GFN1-xTB (tight binding) run on AlB4N5 in I-4m2, -2.25% biaxial strain in the (001) plane finished: E_strained − E_unstrained = 14.60 meV atom⁻¹, ⟨σ_∥⟩ (tension positive) = -15.59 GPa
DFT-LDA run on CaZn3SeTe3 in R3m, -1.6% biaxial strain in the (0001) plane finished: E_strained − E_unstrained = 4.268 meV atom⁻¹, ⟨σ_∥⟩ (tension positive) = -1.516 GPa